## AuCu3-type MgPd3, (110) top surface, current in that plane and perpendicular to [001], single crystal with fully diffuse surfaces
r2SCAN + a Boltzmann size-effect model results
remark: not checked against measurements; its bulk resistivity comes from a calculation that missed its lab check
square-wire resistivity at 295 K (5 nm wide): 27.0 μΩ cm
square-wire resistivity at 295 K (10 nm wide): 18.1 μΩ cm
square-wire resistivity at 295 K (20 nm wide): 13.3 μΩ cm

## NbAu2 [P6/mmm], averaged over orientations, single crystal with fully diffuse surfaces
RPBE + a Boltzmann size-effect model results
remark: not checked against measurements; its bulk resistivity comes from a calculation that missed its lab check; the lattice has imaginary phonons at 295 K in one or more functionals
square-wire resistivity at 295 K (5 nm wide): 75.8 μΩ cm
square-wire resistivity at 295 K (10 nm wide): 50.7 μΩ cm
square-wire resistivity at 295 K (20 nm wide): 38.1 μΩ cm
square-wire resistivity at 295 K (50 nm wide): 30.9 μΩ cm

## FeSi-type PdAl, averaged over orientations, single crystal with fully diffuse surfaces
r2SCAN + a Boltzmann size-effect model results
remark: not checked against measurements; its bulk resistivity comes from a calculation that missed its lab check; leaves out conduction by topological surface states
square-wire resistivity at 295 K (5 nm wide): 49.3 μΩ cm
square-wire resistivity at 295 K (10 nm wide): 31.3 μΩ cm
square-wire resistivity at 295 K (20 nm wide): 22.0 μΩ cm
square-wire resistivity at 295 K (50 nm wide): 16.4 μΩ cm

## TaPd2 [Immm], averaged over orientations, single crystal with fully diffuse surfaces
r2SCAN+SOC + a Boltzmann size-effect model results
remark: not checked against measurements; its bulk resistivity comes from a calculation that missed its lab check
square-wire resistivity at 295 K (5 nm wide): 47.1 μΩ cm
square-wire resistivity at 295 K (10 nm wide): 33.1 μΩ cm
square-wire resistivity at 295 K (20 nm wide): 25.9 μΩ cm
square-wire resistivity at 295 K (50 nm wide): 21.6 μΩ cm

## IrO2 [P42/mnm], (100) top surface, current in that plane and perpendicular to [001], single crystal with fully diffuse surfaces
r2SCAN + a Boltzmann size-effect model results
remark: not checked against measurements; its bulk resistivity comes from a calculation that missed its lab check
square-wire resistivity at 295 K (5 nm wide): 25.9 μΩ cm
square-wire resistivity at 295 K (10 nm wide): 16.8 μΩ cm
square-wire resistivity at 295 K (20 nm wide): 11.9 μΩ cm

## Rh2Si [Pnma], (110) top surface, current in that plane and perpendicular to [1-10], single crystal with fully diffuse surfaces
r2SCAN + a Boltzmann size-effect model results
remark: not checked against measurements; its bulk resistivity comes from a calculation that missed its lab check
square-wire resistivity at 295 K (5 nm wide): 60.6 μΩ cm
square-wire resistivity at 295 K (10 nm wide): 51.0 μΩ cm
square-wire resistivity at 295 K (20 nm wide): 46.4 μΩ cm

## ScNi [Pm-3m], averaged over orientations, single crystal with fully diffuse surfaces
PBEsol + a Boltzmann size-effect model results
remark: not checked against measurements; its bulk resistivity comes from a calculation that missed its lab check
square-wire resistivity at 295 K (5 nm wide): 22.7 μΩ cm
square-wire resistivity at 295 K (10 nm wide): 15.2 μΩ cm
square-wire resistivity at 295 K (20 nm wide): 11.5 μΩ cm
square-wire resistivity at 295 K (50 nm wide): 9.39 μΩ cm

## D022 Al3Hf [I4/mmm], (100) top surface, current along [010], single crystal with fully diffuse surfaces, D022 structure
r2SCAN + a Boltzmann size-effect model results
remark: not checked against measurements; its bulk resistivity comes from a calculation that missed its lab check
square-wire resistivity at 295 K (5 nm wide): 44.4 μΩ cm
square-wire resistivity at 295 K (10 nm wide): 26.8 μΩ cm
square-wire resistivity at 295 K (20 nm wide): 17.7 μΩ cm